Computed values

| crystal | symmetry | method | result |
|---|---|---|---|
| MnCrNbTe4 | Cm | DFT (r2SCAN) | C44 33.8 GPa; C55 24.5 GPa; C66 22.2 GPa; C15 -8.0 GPa; C25 6.8 GPa; C35 5.9 GPa |
| CrFeCoSi | F-43m | DFT (r2SCAN) | C11 302 GPa; C12 222 GPa; C44 169 GPa |